ScW3ReB5 in Cmcm, no. 63 by r2SCAN → magnetic moment 0.00 μ_B/atom